Simulation summary

BEEF-vdW gives Pd2Ti (space group I4/mmm) a density of states within about 0.4 eV of the Fermi energy of 0.678 states/eV per atom.
r²SCAN gives a neutral Co vacancy (next to 4 Al, 4 Co and 4 W) in TiWCo3Al3 (space group P-4m2) (32-atom cell) a density of states within about 0.4 eV of the Fermi energy of 0.591 states/eV per atom, a spin polarization near E_F of -17.51 %, a total spin magnetic moment of the cell of 22.24 μ_B and a largest single-site spin moment (m_max) of 1.823 μ_B.
vdW-DF2 gives Ga4ZnMg3 (space group P-1) a density of states within about 0.4 eV of the Fermi energy of 0.358 states/eV per atom.
GGA-PBEsol gives the neutral Sc vacancy (V_Sc) (next to 1 Ga, 7 Ru and 6 Sc) in GaRu3Sc4 (space group R-3m) (32-atom cell) a density of states within about 0.4 eV of the Fermi energy of 0.535 states/eV per atom.
r²SCAN predicts that Ni4PtFe3 (space group Pmmm) has a density of states within about 0.4 eV of the Fermi energy of 0.705 states/eV per atom, a spin polarization near E_F of -57.69 % and a largest single-site spin moment (m_max) of 3.209 μ_B.
HSEsol gives Os2YSi2 (space group I4/mmm) a density of states within about 0.4 eV of the Fermi energy of 0.428 states/eV per atom.
DFT-LDA gives the neutral Cr vacancy (Vac_Cr) (next to 9 Cr and 5 V) in Cr5V3 (space group P4/mmm) (32-atom cell) a density of states within about 0.4 eV of the Fermi energy of 0.872 states/eV per atom.
HISS gives Mo2TaTi (space group P4mm) a density of states within about 0.4 eV of the Fermi energy of 0.790 states/eV per atom.
r²SCAN predicts that Al at the In position (Al_In) in CsCl-type InRh (1 in 16) has a density of states within about 0.4 eV of the Fermi energy of 0.483 states/eV per atom.
GGA-PBEsol predicts that vanadium at the Ta position in D022 tantalum trialuminide (space group I4/mmm) (1 in 9) has a density of states within about 0.4 eV of the Fermi energy of 0.206 states/eV per atom.
r²SCAN gives orthorhombic molybdenum hemicarbide a density of states within about 0.4 eV of the Fermi energy of 0.546 states/eV per atom.
rev-vdW-DF2 predicts that Zn at the Ga position (Zn_Ga) in Ga4Pt5Ba2 (space group Fmmm) (1 in 12) has a density of states within about 0.4 eV of the Fermi energy of 0.385 states/eV per atom.
HSE predicts that Ni at the Au position (Ni_Au) in SnAuMg2 (space group P4/mmm) (1 in 8) (remark: doubtful) has a density of states within about 0.4 eV of the Fermi energy of 0.282 states/eV per atom.
N12 gives Pt at the Ta position (Pt_Ta) (site 1 of 2) in 4Hb-tantalum disulphide (1 in 12) a density of states within about 0.4 eV of the Fermi energy of 0.493 states/eV per atom.
GGA-PBEsol predicts that As at the Sn position (As_Sn) in L12 SnNi3 (space group Pm-3m) (1 in 8) has a density of states within about 0.4 eV of the Fermi energy of 0.709 states/eV per atom.
r²SCAN predicts that a neutral Nb-on-Ti antisite (site 2 of 2) in Ti4TaNb3C8 (space group C2/m) (48-atom cell) has a density of states within about 0.4 eV of the Fermi energy of 0.301 states/eV per atom.